Relaxed structures from a DFT study of TiF4 adsorbed on Al-terminated γ-TiAl(110) precovered with 3.7 CH3CH(CH2)CH3 per nm²

They can include metastable forms and reference structures, such as a clean host or a free molecule. Learned potentials proposed many of the starting structures, and made any amorphous part.

A slab (Al48C20F4H45Ti37), relaxed in rev-vdW-DF2 with the first 48 atoms held:
154
Lattice="12.1905 0 0 -4.0635 11.2331 0 0 0 30" pbc="T T F"
Al 0 1.404 6
Al 4.064 1.404 6
Al 8.127 1.404 6
Al 0 4.212 6
Al 4.064 4.212 6
Al 8.127 4.212 6
Al 0 7.021 6
Al 4.064 7.021 6
Al 8.127 7.021 6
Al 0 9.829 6
Al 4.064 9.829 6
Al 8.127 9.829 6
Ti 2.032 0 7.404
Ti 6.095 0 7.404
Ti 10.159 0 7.404
Ti 2.032 2.808 7.404
Ti 6.095 2.808 7.404
Ti 10.159 2.808 7.404
Ti -2.032 5.617 7.404
Ti 2.032 5.617 7.404
Ti 6.095 5.617 7.404
Ti -2.032 8.425 7.404
Ti 2.032 8.425 7.404
Ti 6.095 8.425 7.404
Al 0 1.404 8.808
Al 4.064 1.404 8.808
Al 8.127 1.404 8.808
Al 0 4.212 8.808
Al 4.064 4.212 8.808
Al 8.127 4.212 8.808
Al 0 7.021 8.808
Al 4.064 7.021 8.808
Al 8.127 7.021 8.808
Al 0 9.829 8.808
Al 4.064 9.829 8.808
Al 8.127 9.829 8.808
Ti 2.032 0 10.212
Ti 6.095 0 10.212
Ti 10.159 0 10.212
Ti 2.032 2.808 10.212
Ti 6.095 2.808 10.212
Ti 10.159 2.808 10.212
Ti -2.032 5.617 10.212
Ti 2.032 5.617 10.212
Ti 6.095 5.617 10.212
Ti -2.032 8.425 10.212
Ti 2.032 8.425 10.212
Ti 6.095 8.425 10.212
Al -0.006 1.409 11.598
Al 4.072 1.435 11.613
Al 8.116 1.378 11.612
Al 8.14 4.224 11.585
Al 0.004 6.996 11.637
Al 4.043 7.001 11.64
Al 8.147 7.039 11.59
Al 0.004 9.826 11.643
Al 4.046 9.789 11.612
Al 8.141 9.853 11.642
Al 0.006 4.215 11.655
Al 4.046 4.206 11.694
Ti 2.058 0.06 13.045
Ti 6.18 2.823 13.007
Ti 10.101 2.776 12.999
Ti 6.123 5.652 12.959
Ti -2.026 8.444 13.022
Ti 6.13 8.43 13.016
Ti 2.036 11.202 12.979
Ti 6.03 11.215 12.989
Ti 1.959 2.8 13.123
Ti 10.138 5.634 13.091
Ti 1.978 8.338 13.098
Ti 2.005 5.563 13.221
Al -0.121 1.349 14.257
Al 4.223 1.486 14.269
Al 4.163 7.007 14.342
Al 8.068 7.089 14.347
Al 4.059 9.759 14.315
Al 8.091 4.194 14.388
Al -0.156 4.109 14.515
Al -0.041 7.051 14.459
Al 8.12 1.343 14.657
Al 0.003 9.873 14.717
Al 8.431 9.874 14.788
H 2.633 3.2 14.905
Al 5.199 4.323 15.107
C 1.853 3.985 15.215
H 2.432 4.963 15.265
Ti 10.022 5.709 15.73
F 8.605 6.993 16.137
F -0.937 4.282 16.211
F 8.558 4.409 16.165
F -0.674 6.917 16.228
C 7.722 1.342 16.645
H 2.282 1.484 16.579
H 2.022 8.284 16.632
H 6.901 10.691 16.582
H 4.736 0.047 16.715
H 6.817 0.708 16.721
H 10.425 1.929 16.706
C 1.608 3.545 16.725
C 0.07 10.346 16.69
C 7.921 10.287 16.713
H 0.6 3.116 16.803
H 6.603 6.214 16.829
H 7.389 2.366 16.888
H -0.964 10.662 16.927
H 4.183 6.967 16.979
H -3.641 11.154 17.008
H 3.584 2.59 17.068
C 5.33 4.473 17.104
C 2.509 2.386 17.167
H 6.01 3.635 17.35
H 0.92 5.513 17.38
H -2.24 8.602 17.391
H 2.712 9.729 17.405
H 5.051 11.125 17.413
H 7.393 8.358 17.513
C 1.993 8.903 17.545
C 5.932 5.802 17.602
C 8.76 0.906 17.684
C 9.963 1.848 17.703
H 4.405 4.266 17.656
C 1.652 4.747 17.668
H 2.641 5.221 17.671
C 0.584 9.43 17.812
C 4.842 6.838 17.859
H -0.085 8.557 17.884
C 7.919 9.261 17.859
H 9.646 2.861 18
H 5.261 7.827 18.099
H 2.311 2.15 18.226
C -2.851 8.877 18.26
H 10.733 1.507 18.412
H 2.351 8.288 18.386
H 1.423 4.429 18.697
H 7.605 4.886 18.667
H 4.197 6.529 18.699
H -2.362 9.733 18.753
C 6.777 5.585 18.863
H 6.114 9.985 18.876
H -2.841 8.035 18.972
H 7.341 0.084 19.138
C 8.146 0.83 19.088
C 7.172 9.784 19.093
H 1.168 11.071 19.126
H 7.205 6.533 19.226
C 0.534 10.171 19.156
H 7.72 1.808 19.369
H -0.488 10.499 19.395
H 7.628 10.722 19.455
H 6.16 5.159 19.672
H 8.903 0.563 19.843
H 7.215 9.053 19.917
H 0.888 9.532 19.982

A slab (Al48C20F4H45Ti37), relaxed in rev-vdW-DF2 with the first 48 atoms held:
154
Lattice="12.1905 0 0 -4.0635 11.2331 0 0 0 30" pbc="T T F"
Al 0 1.404 6
Al 4.064 1.404 6
Al 8.127 1.404 6
Al 0 4.212 6
Al 4.064 4.212 6
Al 8.127 4.212 6
Al 0 7.021 6
Al 4.064 7.021 6
Al 8.127 7.021 6
Al 0 9.829 6
Al 4.064 9.829 6
Al 8.127 9.829 6
Ti 2.032 0 7.404
Ti 6.095 0 7.404
Ti 10.159 0 7.404
Ti 2.032 2.808 7.404
Ti 6.095 2.808 7.404
Ti 10.159 2.808 7.404
Ti -2.032 5.617 7.404
Ti 2.032 5.617 7.404
Ti 6.095 5.617 7.404
Ti -2.032 8.425 7.404
Ti 2.032 8.425 7.404
Ti 6.095 8.425 7.404
Al 0 1.404 8.808
Al 4.064 1.404 8.808
Al 8.127 1.404 8.808
Al 0 4.212 8.808
Al 4.064 4.212 8.808
Al 8.127 4.212 8.808
Al 0 7.021 8.808
Al 4.064 7.021 8.808
Al 8.127 7.021 8.808
Al 0 9.829 8.808
Al 4.064 9.829 8.808
Al 8.127 9.829 8.808
Ti 2.032 0 10.212
Ti 6.095 0 10.212
Ti 10.159 0 10.212
Ti 2.032 2.808 10.212
Ti 6.095 2.808 10.212
Ti 10.159 2.808 10.212
Ti -2.032 5.617 10.212
Ti 2.032 5.617 10.212
Ti 6.095 5.617 10.212
Ti -2.032 8.425 10.212
Ti 2.032 8.425 10.212
Ti 6.095 8.425 10.212
Al 0.003 1.367 11.609
Al 4.076 1.436 11.618
Al 0.009 4.181 11.587
Al 4.076 4.216 11.62
Al 8.127 4.246 11.623
Al 0.009 7.025 11.577
Al 4.065 7.032 11.602
Al 0.005 9.85 11.613
Al 4.049 9.831 11.614
Al 8.121 1.393 11.654
Al 8.112 7.026 11.72
Al 8.129 9.79 11.704
Ti 2.092 0.004 13.015
Ti 6.041 0.056 13.049
Ti 10.15 2.767 12.982
Ti -1.941 5.586 12.956
Ti 2.02 5.592 12.967
Ti 1.979 8.463 12.991
Ti 6.067 11.179 13.033
Ti 2.009 2.8 13.056
Ti 6.165 2.883 13.091
Ti -1.945 8.432 13.073
Ti 5.986 8.405 13.134
Ti 5.993 5.651 13.159
Al 8.253 4.279 14.292
Al 0.049 6.995 14.274
Al 3.868 7.067 14.332
Al 3.935 9.871 14.304
Al -0.033 1.336 14.382
Al 4.103 1.433 14.435
Al -0.058 4.23 14.381
Al 4.021 4.228 14.399
Al 8.101 1.435 14.7
Al 0 9.782 14.746
Al -3.18 9.782 15.046
H 6.526 6.197 15.148
Al 9.549 6.91 15.194
C 5.826 7.089 15.171
H 6.496 7.991 15.23
Ti 1.981 2.838 15.697
F 0.523 1.568 16.143
F 0.531 4.135 16.136
F 3.425 1.574 16.184
F 3.353 4.19 16.167
H 3.941 6.822 16.36
H 1.463 7.435 16.441
C 5.043 6.994 16.55
H 7.175 10.435 16.61
H 9.403 0.666 16.734
C 8.531 1.345 16.676
H 5.938 2.209 16.745
H 5.648 4.892 16.802
H 4.834 9.17 16.802
C 0.171 10.004 16.75
C 8.142 9.96 16.866
H 1.005 10.722 16.864
H 8.905 2.336 17.001
H 9.89 4.422 17.029
H 8.074 6.382 17.122
C 9.174 6.48 17.108
H 7.887 8.925 17.143
H -0.727 10.566 17.063
H 2.928 11.17 17.204
H 2.48 8.625 17.27
C 5.465 5.793 17.404
C 1.593 7.983 17.389
C 5.113 8.272 17.381
H -0.325 5.938 17.498
C 7.425 0.867 17.625
C 6.302 1.899 17.738
H 9.386 7.368 17.726
H -0.515 8.204 17.711
C 0.383 8.846 17.734
H 1.493 0.046 17.817
C 9.808 5.241 17.773
H 6.134 8.425 17.753
H 6.385 6.036 17.952
H 11.397 1.114 18.081
H 4.686 5.556 18.142
C -3.441 10.667 18.111
H 1.802 7.24 18.178
H 4.441 8.197 18.247
H 5.443 1.51 18.307
H 6.669 2.801 18.254
C -0.977 5.549 18.29
H 7.94 4.442 18.59
H -0.5 4.645 18.7
C 11.797 0.367 18.78
H -2.187 8.983 18.751
C 8.943 4.733 18.932
C 7.975 0.525 19.015
H 4.632 10.929 18.966
H -1.028 6.303 19.094
C -2.964 9.648 19.148
C 0.561 9.382 19.163
H 1.53 9.9 19.248
H 6.886 11.017 19.174
H 8.495 1.395 19.447
H 9.401 3.856 19.418
H -0.225 10.101 19.432
H 8.383 9.02 19.484
H 0.065 0.901 19.628
H 7.168 0.237 19.708
H 8.825 5.522 19.695
H 0.551 8.565 19.904
H -2.55 10.153 20.035

A slab (Al48C20F4H45Ti37), relaxed in rev-vdW-DF2 with the first 48 atoms held:
154
Lattice="12.1905 0 0 -4.0635 11.2331 0 0 0 30" pbc="T T F"
Al 0 1.404 6
Al 4.064 1.404 6
Al 8.127 1.404 6
Al 0 4.212 6
Al 4.064 4.212 6
Al 8.127 4.212 6
Al 0 7.021 6
Al 4.064 7.021 6
Al 8.127 7.021 6
Al 0 9.829 6
Al 4.064 9.829 6
Al 8.127 9.829 6
Ti 2.032 0 7.404
Ti 6.095 0 7.404
Ti 10.159 0 7.404
Ti 2.032 2.808 7.404
Ti 6.095 2.808 7.404
Ti 10.159 2.808 7.404
Ti -2.032 5.617 7.404
Ti 2.032 5.617 7.404
Ti 6.095 5.617 7.404
Ti -2.032 8.425 7.404
Ti 2.032 8.425 7.404
Ti 6.095 8.425 7.404
Al 0 1.404 8.808
Al 4.064 1.404 8.808
Al 8.127 1.404 8.808
Al 0 4.212 8.808
Al 4.064 4.212 8.808
Al 8.127 4.212 8.808
Al 0 7.021 8.808
Al 4.064 7.021 8.808
Al 8.127 7.021 8.808
Al 0 9.829 8.808
Al 4.064 9.829 8.808
Al 8.127 9.829 8.808
Ti 2.032 0 10.212
Ti 6.095 0 10.212
Ti 10.159 0 10.212
Ti 2.032 2.808 10.212
Ti 6.095 2.808 10.212
Ti 10.159 2.808 10.212
Ti -2.032 5.617 10.212
Ti 2.032 5.617 10.212
Ti 6.095 5.617 10.212
Ti -2.032 8.425 10.212
Ti 2.032 8.425 10.212
Ti 6.095 8.425 10.212
Al 4.074 1.403 11.61
Al 8.131 1.416 11.616
Al -0.006 4.208 11.62
Al 4.065 4.185 11.646
Al 8.136 4.231 11.604
Al 0.008 7.02 11.617
Al 4.049 7.016 11.598
Al 8.128 7.032 11.621
Al 0.014 9.848 11.643
Al 4.059 9.82 11.629
Al 8.118 9.83 11.598
Al -0.011 1.394 11.656
Ti 6.156 0.02 13.034
Ti 10.102 0.008 13.04
Ti 6.15 2.813 13.019
Ti 10.14 2.813 13.041
Ti 2.058 5.584 13.025
Ti 6.061 5.627 13.005
Ti -2.011 8.441 13.011
Ti 1.994 8.425 13.046
Ti 6.074 8.411 13.015
Ti -2.028 11.229 13.021
Ti 2.002 2.786 13.053
Ti -2.02 5.65 13.068
Al 4.093 1.407 14.274
Al 4.036 6.994 14.284
Al 8.099 9.83 14.28
Al 0.036 4.186 14.436
Al 8.059 4.266 14.402
Al 0.088 7.047 14.413
Al 8.062 7.098 14.416
Al -0.267 1.325 14.724
Al 4.031 4.209 14.704
Al 3.961 9.742 14.693
Al 8.292 1.437 14.814
Al 0.334 9.873 14.839
Ti -2.039 5.695 15.7
F 8.641 4.484 16.141
F -0.662 4.335 16.162
F -0.531 6.912 16.153
F 8.745 7.046 16.154
H 1.454 1.05 16.533
H 7.438 9.728 16.498
C 0.371 1.246 16.643
H 7.11 2.727 16.64
H 3.518 7.066 16.649
H 6.752 1.021 16.747
C 7.597 1.738 16.719
H 5.146 3.204 16.721
C 4.336 3.956 16.686
C 4.352 9.78 16.676
H 5.094 10.596 16.741
C 0.136 10.3 16.815
H 1.83 5.082 16.869
H -3 9.909 16.871
H 0.909 11.092 16.903
H 0.286 2.276 17.03
H 2.653 2.65 16.951
H 5.771 8.175 16.99
H -0.825 10.828 16.966
H 4.77 4.879 17.11
H 3.434 10.171 17.152
H 10.192 2.601 17.348
C 8.172 10.046 17.267
C 3.15 3.455 17.523
H 0.94 8.408 17.533
C 4.873 8.591 17.491
C 3.844 7.478 17.624
C 11.993 0.264 17.676
H -1.628 8.348 17.662
H 10.904 0.42 17.759
C 2.106 4.541 17.789
C 0.352 9.253 17.935
C 8.338 1.675 18.069
H 2.933 7.844 18.123
H 8.048 9.335 18.098
H 8.738 0.656 18.194
C 9.51 2.648 18.208
H 1.186 4.112 18.216
H 4.243 6.641 18.214
H 9.148 3.683 18.298
H 2.49 5.281 18.508
C -0.969 8.693 18.466
H 4.284 1.979 18.669
C 3.624 2.842 18.846
H 2.124 10.221 18.792
C 5.276 9.036 18.908
H 5.983 9.876 18.891
H 1.506 0.384 19.032
H -1.509 9.471 19.031
C 0.415 0.538 19.057
H 10.088 2.42 19.117
H -0.789 7.847 19.149
C 1.138 9.851 19.107
H 6.519 1.201 19.203
C 7.353 1.916 19.221
H 6.926 2.93 19.154
H 0.231 1.577 19.37
H 4.19 3.583 19.435
H 2.772 2.502 19.457
H 5.739 8.207 19.468
H 4.385 9.364 19.469
H 0.585 10.698 19.546
H 8.121 11.101 19.824
H 1.297 9.104 19.903
H 7.859 1.826 20.197

A slab (Al48C20F4H45Ti37), relaxed in rev-vdW-DF2 with the first 48 atoms held:
154
Lattice="12.1905 0 0 -4.0635 11.2331 0 0 0 30" pbc="T T F"
Al 0 1.404 6
Al 4.064 1.404 6
Al 8.127 1.404 6
Al 0 4.212 6
Al 4.064 4.212 6
Al 8.127 4.212 6
Al 0 7.021 6
Al 4.064 7.021 6
Al 8.127 7.021 6
Al 0 9.829 6
Al 4.064 9.829 6
Al 8.127 9.829 6
Ti 2.032 0 7.404
Ti 6.095 0 7.404
Ti 10.159 0 7.404
Ti 2.032 2.808 7.404
Ti 6.095 2.808 7.404
Ti 10.159 2.808 7.404
Ti -2.032 5.617 7.404
Ti 2.032 5.617 7.404
Ti 6.095 5.617 7.404
Ti -2.032 8.425 7.404
Ti 2.032 8.425 7.404
Ti 6.095 8.425 7.404
Al 0 1.404 8.808
Al 4.064 1.404 8.808
Al 8.127 1.404 8.808
Al 0 4.212 8.808
Al 4.064 4.212 8.808
Al 8.127 4.212 8.808
Al 0 7.021 8.808
Al 4.064 7.021 8.808
Al 8.127 7.021 8.808
Al 0 9.829 8.808
Al 4.064 9.829 8.808
Al 8.127 9.829 8.808
Ti 2.032 0 10.212
Ti 6.095 0 10.212
Ti 10.159 0 10.212
Ti 2.032 2.808 10.212
Ti 6.095 2.808 10.212
Ti 10.159 2.808 10.212
Ti -2.032 5.617 10.212
Ti 2.032 5.617 10.212
Ti 6.095 5.617 10.212
Ti -2.032 8.425 10.212
Ti 2.032 8.425 10.212
Ti 6.095 8.425 10.212
Al 0.006 1.368 11.613
Al 4.071 1.44 11.614
Al 0.011 4.177 11.588
Al 4.073 4.222 11.622
Al 8.126 4.246 11.612
Al 0.007 7.023 11.575
Al 4.062 7.033 11.603
Al 4.052 9.834 11.603
Al 0.003 9.854 11.619
Al 8.126 1.396 11.652
Al 8.115 7.025 11.721
Al 8.133 9.787 11.71
Ti -1.935 5.575 12.945
Ti 2.09 0.01 13.038
Ti 6.054 0.073 13.024
Ti 10.152 2.769 12.987
Ti 2.006 5.595 12.977
Ti 1.981 8.465 12.971
Ti 6.081 11.181 13.031
Ti 2.009 2.803 13.064
Ti 6.159 2.894 13.082
Ti -1.937 8.43 13.091
Ti 5.979 8.409 13.133
Ti 5.988 5.662 13.172
Al 8.236 4.278 14.269
Al 0.028 6.991 14.288
Al 3.839 7.079 14.326
Al 3.931 9.888 14.273
Al -0.033 1.341 14.4
Al 4.108 1.441 14.421
Al -0.051 4.224 14.398
Al 4.021 4.235 14.405
Al 8.1 1.434 14.695
Al -0.074 9.817 14.727
Al -3.329 9.758 14.976
H 6.445 6.244 15.214
Al 9.457 6.912 15.156
C 5.757 7.143 15.209
H 6.424 8.043 15.274
Ti 2 2.825 15.708
F 0.561 1.538 16.163
F 3.467 1.559 16.176
F 0.55 4.118 16.159
F 3.382 4.176 16.18
H 3.86 6.756 16.344
H 1.596 8.9 16.289
C 0.898 9.731 16.514
H 6.989 10.391 16.525
H 1.535 10.632 16.512
H 6.065 2.645 16.626
C 4.924 7.073 16.563
C 8.552 1.413 16.67
H 4.46 9.228 16.672
H 9.26 0.572 16.792
C 7.929 9.865 16.774
H 9.144 2.328 16.877
H 8.116 5.678 16.919
H 10.328 4.503 17.02
H 5.604 5.035 16.98
C 9.055 6.255 17.012
H 7.627 8.828 16.999
H -0.361 6.558 17.05
C 4.799 8.396 17.314
H 6.81 0.4 17.41
C 5.439 5.984 17.505
C 6.484 2.502 17.636
C 7.408 1.287 17.684
C 10.107 5.356 17.691
H 8.816 7.101 17.678
H 5.763 8.69 17.749
H -0.654 8.94 17.8
H -2.726 11.056 17.779
H 7.041 3.417 17.894
C 0.28 9.519 17.906
H 3.34 0.232 18.011
H 11.323 1.029 18.047
C -0.784 6.105 17.965
H 6.388 6.305 17.959
C -3.632 10.491 18.048
H 4.066 8.289 18.126
H 5.642 2.41 18.341
H 4.714 5.803 18.313
H 1.511 7.753 18.338
H -0.016 5.44 18.386
H -2.49 8.716 18.649
C -0.052 10.837 18.608
C 11.657 0.235 18.729
H -0.962 6.92 18.685
H 4.933 0.179 18.784
C 1.233 8.713 18.8
H 8.636 4.234 18.867
C 9.573 4.789 19.012
H 2.156 9.29 18.975
C 7.925 1.046 19.109
C -3.228 9.417 19.061
H 6.699 10.933 19.088
H 8.5 0.11 19.166
H 8.588 1.864 19.432
H 8.079 8.833 19.374
H 10.302 4.105 19.476
H -0.058 0.711 19.603
H -0.524 10.654 19.585
H 9.373 5.607 19.725
H 7.093 0.978 19.829
H 0.78 8.5 19.783
H -2.791 9.87 19.964

A slab (Al48C20F4H45Ti37), relaxed in rev-vdW-DF2 with the first 48 atoms held:
154
Lattice="12.1905 0 0 -4.0635 11.2331 0 0 0 30" pbc="T T F"
Al 0 1.404 6
Al 4.064 1.404 6
Al 8.127 1.404 6
Al 0 4.212 6
Al 4.064 4.212 6
Al 8.127 4.212 6
Al 0 7.021 6
Al 4.064 7.021 6
Al 8.127 7.021 6
Al 0 9.829 6
Al 4.064 9.829 6
Al 8.127 9.829 6
Ti 2.032 0 7.404
Ti 6.095 0 7.404
Ti 10.159 0 7.404
Ti 2.032 2.808 7.404
Ti 6.095 2.808 7.404
Ti 10.159 2.808 7.404
Ti -2.032 5.617 7.404
Ti 2.032 5.617 7.404
Ti 6.095 5.617 7.404
Ti -2.032 8.425 7.404
Ti 2.032 8.425 7.404
Ti 6.095 8.425 7.404
Al 0 1.404 8.808
Al 4.064 1.404 8.808
Al 8.127 1.404 8.808
Al 0 4.212 8.808
Al 4.064 4.212 8.808
Al 8.127 4.212 8.808
Al 0 7.021 8.808
Al 4.064 7.021 8.808
Al 8.127 7.021 8.808
Al 0 9.829 8.808
Al 4.064 9.829 8.808
Al 8.127 9.829 8.808
Ti 2.032 0 10.212
Ti 6.095 0 10.212
Ti 10.159 0 10.212
Ti 2.032 2.808 10.212
Ti 6.095 2.808 10.212
Ti 10.159 2.808 10.212
Ti -2.032 5.617 10.212
Ti 2.032 5.617 10.212
Ti 6.095 5.617 10.212
Ti -2.032 8.425 10.212
Ti 2.032 8.425 10.212
Ti 6.095 8.425 10.212
Al -0.021 1.4 11.583
Al 4.072 1.417 11.6
Al 8.123 1.404 11.641
Al 8.126 4.21 11.633
Al -0.005 4.253 11.591
Al 0.018 7.042 11.62
Al 8.126 6.991 11.63
Al 4.058 9.841 11.602
Al 8.127 9.789 11.573
Al 4.064 4.17 11.697
Al 4.061 7.031 11.659
Al 0.017 9.865 11.659
Ti -2.101 11.229 12.933
Ti 1.861 2.826 12.981
Ti 10.214 2.845 12.996
Ti 2.062 5.652 13.024
Ti -2.012 8.412 13.005
Ti 6.13 8.379 13.02
Ti 6.157 11.192 12.986
Ti -1.982 5.637 13.08
Ti 6.046 5.551 13.085
Ti 1.998 8.495 13.066
Ti 6.119 0.07 13.204
Ti 6.206 2.782 13.24
Al 3.804 1.453 14.185
Al 4.145 9.821 14.251
Al 8.153 9.785 14.267
Al 8.432 1.382 14.377
Al 0.079 4.21 14.442
Al 8.188 4.248 14.425
Al 0.108 7.076 14.443
Al 8.076 7.04 14.451
Al 0.001 1.362 14.672
Al 3.847 4.189 14.681
Al 4.095 7.024 14.723
Al -0.153 9.897 14.732
C 6.684 1.437 15.442
H 6.049 2.362 15.434
H 5.991 0.569 15.499
Ti -1.98 5.654 15.727
F -0.587 4.305 16.175
F 8.782 4.341 16.204
F -0.509 6.902 16.19
F 8.787 6.962 16.177
H -3.378 11.022 16.525
C 0.174 0.772 16.611
H 4.569 8.688 16.556
H 8.504 1.883 16.657
H 4.233 2.704 16.711
H 1.734 3.18 16.745
C 3.806 3.725 16.668
C 4.081 7.693 16.651
C -0.19 10.435 16.71
H 4.257 10.672 16.744
C 7.486 1.459 16.811
H 6.4 6.121 16.835
H 3.012 7.913 16.85
H -1.089 11.077 16.804
H 0.665 11.128 16.819
H 10.301 0.219 16.898
H 1.871 5.73 16.875
H 0.92 1.417 17.108
H 4.538 4.354 17.204
H -2.081 8.596 17.198
H 10.443 2.683 17.349
C 7.66 0.054 17.375
H 6.68 3.393 17.444
C 2.461 3.686 17.41
C 11.134 0.61 17.515
H 6.733 7.751 17.463
H 2.635 10.762 17.454
H 0.494 8.585 17.626
C 1.878 5.059 17.748
C 6.215 6.803 17.681
C 6.811 2.375 17.835
C 4.722 7.03 17.878
C -0.174 9.429 17.879
H 4.255 6.049 18.033
C 10.705 1.947 18.12
H 5.823 1.979 18.116
H 0.842 4.959 18.104
C -1.582 8.888 18.13
H 7.581 9.836 18.23
H 8.118 0.091 18.375
H 2.908 1.818 18.469
H 2.453 5.547 18.549
H 6.684 6.364 18.577
H -2.198 9.668 18.604
C 7.328 10.828 18.634
H -0.663 2.374 18.717
H 7.429 2.437 18.745
C 2.587 2.848 18.691
H 9.84 1.823 18.792
H -1.571 8.015 18.803
H 4.909 8.863 19.046
C 4.451 7.865 19.137
H 1.393 10.404 19.082
H 1.631 2.798 19.238
C 0.351 10.065 19.174
H 3.37 8.004 19.297
H 6.445 10.715 19.286
H -4.022 11.159 19.266
H 3.336 3.296 19.365
H -0.264 10.937 19.452
H 4.872 7.383 20.034
H 0.308 9.345 20.008

A slab (Al48C20F4H45Ti37), relaxed in rev-vdW-DF2 with the first 48 atoms held:
154
Lattice="12.1905 0 0 -4.0635 11.2331 0 0 0 30" pbc="T T F"
Al 0 1.404 6
Al 4.064 1.404 6
Al 8.127 1.404 6
Al 0 4.212 6
Al 4.064 4.212 6
Al 8.127 4.212 6
Al 0 7.021 6
Al 4.064 7.021 6
Al 8.127 7.021 6
Al 0 9.829 6
Al 4.064 9.829 6
Al 8.127 9.829 6
Ti 2.032 0 7.404
Ti 6.095 0 7.404
Ti 10.159 0 7.404
Ti 2.032 2.808 7.404
Ti 6.095 2.808 7.404
Ti 10.159 2.808 7.404
Ti -2.032 5.617 7.404
Ti 2.032 5.617 7.404
Ti 6.095 5.617 7.404
Ti -2.032 8.425 7.404
Ti 2.032 8.425 7.404
Ti 6.095 8.425 7.404
Al 0 1.404 8.808
Al 4.064 1.404 8.808
Al 8.127 1.404 8.808
Al 0 4.212 8.808
Al 4.064 4.212 8.808
Al 8.127 4.212 8.808
Al 0 7.021 8.808
Al 4.064 7.021 8.808
Al 8.127 7.021 8.808
Al 0 9.829 8.808
Al 4.064 9.829 8.808
Al 8.127 9.829 8.808
Ti 2.032 0 10.212
Ti 6.095 0 10.212
Ti 10.159 0 10.212
Ti 2.032 2.808 10.212
Ti 6.095 2.808 10.212
Ti 10.159 2.808 10.212
Ti -2.032 5.617 10.212
Ti 2.032 5.617 10.212
Ti 6.095 5.617 10.212
Ti -2.032 8.425 10.212
Ti 2.032 8.425 10.212
Ti 6.095 8.425 10.212
Al 8.118 1.367 11.62
Al -0.001 4.227 11.618
Al 4.067 4.239 11.63
Al 8.122 4.177 11.618
Al 0 7.016 11.622
Al 8.139 7.022 11.591
Al -0.003 9.821 11.626
Al 4.053 9.81 11.647
Al 8.145 9.846 11.597
Al 0.014 1.435 11.653
Al 4.062 1.408 11.652
Al 4.05 7.022 11.699
Ti 2.024 0.034 13.028
Ti 10.211 0 13.021
Ti 6.099 2.769 13.01
Ti 10.109 2.797 13.017
Ti 6.175 5.595 12.976
Ti 10.09 5.57 13.033
Ti -2.054 8.432 13.003
Ti 6.147 8.45 12.985
Ti 2.05 2.893 13.074
Ti 1.995 11.167 13.085
Ti 1.983 5.645 13.161
Ti 1.961 8.409 13.172
Al 8.142 1.339 14.328
Al -0.105 4.189 14.291
Al 4.205 4.28 14.308
Al 8.142 7.033 14.33
Al -0.123 9.845 14.331
Al 4.175 9.808 14.336
Al 8.163 9.822 14.307
Al -0.217 7.002 14.358
Al 8.145 4.182 14.703
Al 0.281 1.413 14.753
Al 3.943 1.429 14.773
H 2.441 6.109 15.136
Al 5.246 7.006 15.093
C 1.72 6.988 15.156
H 2.373 7.914 15.204
H -0.128 6.798 16.417
H 2.197 11.177 16.413
C 0.99 6.893 16.559
C -0.227 1.514 16.695
H 10.962 1.981 16.679
C 7.732 4.172 16.684
H 1.192 4.717 16.727
H 10.469 4.651 16.736
C 4.095 1.739 16.773
H 6.804 3.573 16.763
H 0.837 9.048 16.836
H 4.692 2.664 16.907
H 7.308 10.679 16.922
H -2.361 10.777 16.855
H 7.437 5.204 16.954
H 3.063 2.005 17.076
C 4.883 7.041 17.051
H 3.792 7.154 17.149
H 7.591 7.819 17.095
H 0.441 2.239 17.201
C 1.373 5.626 17.324
C 6.122 0.352 17.427
H 9.098 2.655 17.38
C 1.163 8.157 17.395
H 5.463 9.103 17.416
C 11.917 0.215 17.513
H 6.726 1.272 17.497
H 5.114 6.039 17.46
H 0.004 10.959 17.547
H 2.444 5.643 17.579
C 4.65 0.654 17.712
C 8.769 3.667 17.695
C 10.003 4.571 17.733
H 2.216 8.309 17.671
C -2.926 10.931 17.791
C 5.574 8.116 17.912
H 9.719 5.591 18.05
C 7.066 7.826 18.068
H 2.471 10.859 18.148
H 0.782 5.552 18.248
H 0.568 8.094 18.319
H -2.934 9.977 18.342
H 1.689 0.433 18.396
H -1.431 4.189 18.436
H 7.214 6.838 18.536
H 10.101 0.711 18.629
H 7.559 8.576 18.703
C 11.146 0.421 18.823
H 7.295 2.872 19.107
C 8.17 3.539 19.102
C 4.483 1.041 19.188
H 3.85 8.459 19.226
F 4.237 4.481 19.301
C 4.92 8.212 19.297
H 3.427 1.233 19.434
H 11.615 1.225 19.415
H 5.067 1.949 19.41
H 7.074 10.742 19.441
H 7.837 4.524 19.469
F 1.63 3.189 19.558
H 8.907 3.141 19.818
H 5.006 7.249 19.826
H 4.841 0.242 19.857
H 5.402 8.985 19.917
Ti 2.87 4.154 20.375
F 2.151 5.702 20.831
F 3.424 3.325 21.828
